Computed values

An In atom (neighbours O at 2.05, 2.08, 2.10 and 2.24 Å; nearest metal Ga at 2.94 Å; 2.4 Å from the defect) at an O vacancy (charge +1; the missing O was bonded to 2 In and 1 Ga; nearest metals In at 1.1 Å, In at 2.4 Å, Ga at 2.9 Å, Ga at 3.3 Å and Zn at 3.7 Å) in a-InGaZnO₄ model prepared by cooling at 270 K/ps was studied in LAK on r2SCAN geometries (remark: a learned potential made the glass; the structure isn't a minimum in HSE06; this form is never the stable one in HSE06), where its integrated s spin density within the atom's PAW sphere equals 0.038 electrons, its p-orbital spin population in the atom's PAW sphere equals 0.044 electrons and its d contribution to the atomic spin moment inside the PAW sphere equals 0.009 electrons.
Within LAK on r2SCAN geometries, an In atom (neighbours O at 2.02, 2.03, 2.08 and 2.12 Å; nearest metal Zn at 3.11 Å; 2.03 Å from the defect) at an O vacancy (charge +1; the missing O was bonded to 1 In, 1 Ga and 2 Zn; nearest metals Ga at 1.8 Å, In at 2.0 Å, Zn at 2.1 Å, Zn at 2.1 Å and Zn at 3.5 Å) in amorphous oxide with a metal composition of In:Ga:Zn = 1:3:6 (remark: a learned potential made the glass; this form is never the stable one in HSE06) is found to have an integrated s spin density within the atom's PAW sphere of 0.007 electrons, a p-orbital spin population in the atom's PAW sphere of 0.007 electrons and a d contribution to the atomic spin moment inside the PAW sphere of 0.007 electrons.
Within HSE06 on r2SCAN geometries, a Zn atom (neighbours O at 1.92, 1.97, 2.05 and 2.08 Å; nearest metal Zn at 2.87 Å; 4.37 Å from the defect) at an O vacancy (charge +1; the missing O was bonded to 4 Zn; nearest metals Zn at 2.0 Å, Zn at 2.0 Å, Zn at 2.1 Å, Zn at 2.2 Å and Zn at 2.8 Å) in gallium zinc oxide (amorphous, 1 Ga per 5 Zn) (remark: a learned potential made the glass; it may ionize in a larger cell; this form is never the stable one in HSE06) is found to have an integrated s spin density within the atom's PAW sphere of 0.005 electrons, a p-orbital spin population in the atom's PAW sphere of 0.002 electrons and a d contribution to the atomic spin moment inside the PAW sphere of 0.000 electrons.
Within r2SCAN meta-GGA, an O atom (neighbours Ga at 1.90 Å (which has 3 O), Ga at 1.91 Å (5 O), Ga at 1.97 Å (5 O); 3.41 Å from the defect) at an O vacancy (charge +1; the missing O was bonded to 3 Ga; nearest metals Ga at 1.9 Å, Ga at 2.1 Å, Ga at 2.4 Å, Ga at 2.4 Å and Ga at 3.2 Å) in gallium zinc oxide (amorphous, 5 Ga per 1 Zn) (remark: a learned potential made the glass; this form is never the stable one in HSE06) is found to have an integrated s spin density within the atom's PAW sphere of 0.007 electrons and a p-orbital spin population in the atom's PAW sphere of 0.061 electrons.
Within LAK on r2SCAN geometries, an O atom (neighbours In at 2.03 Å (which has 5 O), In at 2.06 Å (4 O), Zn at 2.06 Å (5 O); 3.49 Å from the defect) at an O vacancy holding one H (charge 0; as H on metal; the missing O was bonded to 1 In and 2 Zn; nearest metals Zn at 1.8 Å, Zn at 2.2 Å, Zn at 2.8 Å, In at 3.0 Å and Zn at 3.3 Å) in amorphous oxide with a metal composition of In:Ga:Zn = 1:1:2 (remark: a learned potential made the glass; it may ionize in a larger cell; this form is never the stable one in HSE06) is found to have an integrated s spin density within the atom's PAW sphere of 0.008 electrons and a p-orbital spin population in the atom's PAW sphere of 0.087 electrons.
Within HSE06 on r2SCAN geometries, a Ga atom (neighbours O at 1.83, 1.83, 1.85 and 1.89 Å; nearest metal Zn at 2.84 Å; 3.99 Å from the defect) at an O vacancy (charge +1; the missing O was bonded to 4 Zn; nearest metals Zn at 1.8 Å, Zn at 2.4 Å, Zn at 2.5 Å, Zn at 2.5 Å and Ga at 3.2 Å) in gallium zinc oxide (amorphous, 1 Ga per 2 Zn) (remark: a learned potential made the glass; this form is never the stable one in HSE06) is found to have an integrated s spin density within the atom's PAW sphere of 0.002 electrons, a p-orbital spin population in the atom's PAW sphere of 0.001 electrons and a d contribution to the atomic spin moment inside the PAW sphere of 0.000 electrons.
A Ga atom (neighbours O at 1.86, 1.87, 1.88 and 1.94 Å; nearest metal Ga at 2.81 Å; 1.96 Å from the defect) at an O vacancy (charge +1; the missing O was bonded to 1 In and 2 Ga; nearest metals Ga at 1.9 Å, Ga at 2.0 Å, In at 2.5 Å, In at 2.9 Å and Ga at 3.2 Å) in indium gallium oxide (amorphous, 1 In per 1 Ga) was studied in LAK on r2SCAN geometries (remark: a learned potential made the glass; it may ionize in a larger cell; this form is never the stable one in HSE06), where its integrated s spin density within the atom's PAW sphere equals 0.011 electrons, its p-orbital spin population in the atom's PAW sphere equals 0.024 electrons and its d contribution to the atomic spin moment inside the PAW sphere equals 0.013 electrons.
A Ga atom (neighbours O at 1.80, 1.85 and 1.88 Å; nearest metal Ga at 2.73 Å; 1.9 Å from the defect) at an O vacancy (charge +1; the missing O was bonded to 2 In and 2 Ga; nearest metals Ga at 1.8 Å, Ga at 1.9 Å, In at 2.2 Å, In at 2.4 Å and Ga at 3.5 Å) in amorphous oxide with a metal composition of In:Ga:Zn = 3:2:1 was studied in LAK on r2SCAN geometries (remark: a learned potential made the glass; this form is never the stable one in HSE06), where its integrated s spin density within the atom's PAW sphere equals 0.025 electrons, its p-orbital spin population in the atom's PAW sphere equals 0.061 electrons and its d contribution to the atomic spin moment inside the PAW sphere equals 0.023 electrons.
Within HSE06 on r2SCAN geometries, an O atom (neighbours Ga at 1.90 Å (which has 3 O), Zn at 1.99 Å (4 O), Zn at 2.04 Å (4 O), Zn at 2.13 Å (4 O); 3.44 Å from the defect) at an O vacancy (charge +1; the missing O was bonded to 1 Ga and 3 Zn; nearest metals Ga at 1.9 Å, Zn at 2.5 Å, Zn at 2.6 Å, Zn at 2.7 Å and Ga at 3.6 Å) in gallium zinc oxide (amorphous, 1 Ga per 1 Zn) (remark: a learned potential made the glass; this form is never the stable one in HSE06) is found to have an integrated s spin density within the atom's PAW sphere of 0.009 electrons and a p-orbital spin population in the atom's PAW sphere of 0.061 electrons.
Within LAK on r2SCAN geometries, an H atom (neighbours Ga at 1.78 Å (which has 2 O), Zn at 1.80 Å (3 O), In at 2.23 Å (5 O); nearest O at 2.67 and 2.79 Å) at an O vacancy holding one H (charge 0; as H on metal; the missing O was bonded to 1 In, 1 Ga and 1 Zn; nearest metals Zn at 2.0 Å, Ga at 2.2 Å, In at 2.2 Å, Ga at 3.0 Å and Zn at 3.5 Å) in amorphous oxide with a metal composition of In:Ga:Zn = 2:1:1 (remark: a learned potential made the glass; the structure isn't a minimum in HSE06; it may ionize in a larger cell; this form is never the stable one in HSE06) is found to have an integrated s spin density within the atom's PAW sphere of 0.019 electrons.
Within r2SCAN meta-GGA, a Ga atom (neighbours O at 1.81, 1.88 and 1.89 Å; nearest metal Ga at 3.29 Å; 1.84 Å from the defect) with the most spin in its sphere at an O vacancy (charge +1; the missing O was bonded to 2 In and 2 Ga; nearest metals Ga at 1.8 Å, Ga at 2.2 Å, In at 2.5 Å, In at 2.6 Å and In at 3.6 Å) in amorphous In-Ga oxide (In:Ga = 3:1) (remark: a learned potential made the glass; it may ionize in a larger cell; this form is never the stable one in HSE06) is found to have an integrated s spin density within the atom's PAW sphere of 0.116 electrons, a p-orbital spin population in the atom's PAW sphere of 0.108 electrons and a d contribution to the atomic spin moment inside the PAW sphere of 0.004 electrons.
Within LAK on r2SCAN geometries, an O atom (neighbours Zn at 1.99 Å (which has 4 O), In at 2.10 Å (5 O), In at 2.17 Å (6 O), In at 2.18 Å (5 O); 2.84 Å from the defect) at an O vacancy (charge +1; the missing O was bonded to 2 In and 1 Zn; nearest metals In at 2.0 Å, In at 2.1 Å, Zn at 2.3 Å, Zn at 2.9 Å and Ga at 3.6 Å) in amorphous oxide with a metal composition of In:Ga:Zn = 2:1:2 (remark: a learned potential made the glass; it may ionize in a larger cell; this form is never the stable one in HSE06) is found to have an integrated s spin density within the atom's PAW sphere of 0.007 electrons and a p-orbital spin population in the atom's PAW sphere of 0.040 electrons.
Within r2SCAN meta-GGA, an H atom (neighbours Ga at 1.63 Å (which has 3 O), Zn at 1.92 Å (3 O); nearest O at 2.65 and 2.71 Å) at an O vacancy holding one H (charge 0; as H on metal; the missing O was bonded to 2 Ga and 1 Zn; nearest metals Zn at 1.9 Å, Ga at 2.0 Å, Ga at 2.5 Å, Ga at 2.7 Å and Ga at 3.2 Å) in gallium zinc oxide (amorphous, 2 Ga per 1 Zn) (remark: a learned potential made the glass; this form is never the stable one in HSE06) is found to have an integrated s spin density within the atom's PAW sphere of 0.006 electrons.
Within r2SCAN meta-GGA, an O atom (neighbours Ga at 1.78 Å (which has 3 O), Zn at 1.90 Å (4 O), In at 2.24 Å (6 O); 3.06 Å from the defect) at an O vacancy (charge +1; the missing O was bonded to 1 In, 1 Ga and 1 Zn; nearest metals Ga at 1.7 Å, In at 2.0 Å, Zn at 2.5 Å, Ga at 3.2 Å and Ga at 3.5 Å) in amorphous oxide with a metal composition of In:Ga:Zn = 1:4:1 (remark: a learned potential made the glass; this form is never the stable one in HSE06) is found to have an integrated s spin density within the atom's PAW sphere of 0.003 electrons and a p-orbital spin population in the atom's PAW sphere of 0.074 electrons.
A Zn atom (neighbours O at 1.94, 1.97, 2.09 and 2.49 Å; nearest metal In at 2.92 Å; 2.02 Å from the defect) at an O vacancy (charge +1; the missing O was bonded to 1 In, 1 Ga and 1 Zn; nearest metals Ga at 1.7 Å, Zn at 2.0 Å, In at 2.5 Å, Ga at 3.1 Å and In at 3.5 Å) in amorphous In-Ga-Zn oxide (In:Ga:Zn = 1:3:2) was studied in r2SCAN meta-GGA (remark: a learned potential made the glass; this form is never the stable one in HSE06), where its integrated s spin density within the atom's PAW sphere equals 0.021 electrons, its p-orbital spin population in the atom's PAW sphere equals 0.034 electrons and its d contribution to the atomic spin moment inside the PAW sphere equals 0.013 electrons.
An O atom (neighbours Ga at 1.88 Å (which has 4 O), Zn at 1.95 Å (4 O), Zn at 2.07 Å (4 O), Zn at 2.26 Å (5 O); H at 2.26 Å; 2.26 Å from the defect) at interstitial H (charge 0; as H on metal; nearest metals Zn at 1.8 Å, Ga at 2.6 Å, Ga at 2.7 Å, Ga at 2.9 Å and Zn at 3.1 Å) in amorphous oxide with a metal composition of In:Ga:Zn = 2:3:1 was studied in HSE06 on r2SCAN geometries (remark: a learned potential made the glass; this form is never the stable one in HSE06), where its integrated s spin density within the atom's PAW sphere equals 0.007 electrons and its p-orbital spin population in the atom's PAW sphere equals 0.117 electrons.